DFT results

| Formula | Case | Theory | Remark | Result |
|---|---|---|---|---|
| a free-standing (101) film of 3 cation layers cut from tetragonal (P42/nmc) HfO2 | indexed on a 3.6 × 3.6 × 5.2 Å cell, in-plane lattice relaxed, with areas as cut, bare | r²SCAN+rVV10 | not checked against measurements; the film left that phase as it relaxed, and what it became depends on the search | vertical distance from cation layer 1 to cation layer 2, counted from the surface and averaged over the upper and lower faces 3.021 angstrom |
| substrate-free Hf0.5Zr0.5O2 film 3 cation layers thick, cut parallel to the (210) plane of the antipolar Pbca crystal | indices in the a, b, c = 10.0, 5.2, 5.1 Å setting, Hf/Zr alternating plane by plane, adsorbate-free | r²SCAN+rVV10 | not checked against measurements; it may have no barrier to the lower form; only metastable | vertical distance from cation layer 1 to cation layer 2, counted from the surface and averaged over the upper and lower faces 1.701 angstrom |
| a free-standing (100) film of 8 cation layers cut from tetragonal (P42/nmc) ZrO2 | indexed on a 3.6 × 3.6 × 5.2 Å cell, at -3% biaxial strain, bare | r²SCAN+rVV10 | not checked against measurements; the film left that phase as it relaxed, and what it became depends on the search | vertical distance from cation layer 1 to cation layer 2, counted from the surface and averaged over the upper and lower faces 1.667 angstrom; vertical distance from cation layer 2 to cation layer 3, counted from the surface and averaged over the upper and lower faces 2.021 angstrom; vertical distance from cation layer 3 to cation layer 4, counted from the surface and averaged over the upper and lower faces 2.013 angstrom; vertical distance from cation layer 4 to cation layer 5, counted from the surface and averaged over the upper and lower faces 1.953 angstrom |